filled beta-Mn-type Mo3Pt2N by r2SCAN => calculated VBM–CBM gap 0.00 eV